DFT results

optB88-vdW//r2SCAN+rVV10 gives H2O adsorbed on a full inhibitor layer of pivalic acid (bound by tBuCOOH → C5H9O2* + ½ H2; 3.8 per nm²) on bare Ru(0001) (1.57 nm² cell) (remark: r2SCAN+rVV10 missed its lab check on layers' densities and losses) an energy of molecular adsorption, with negative values meaning bound of -0.94 eV.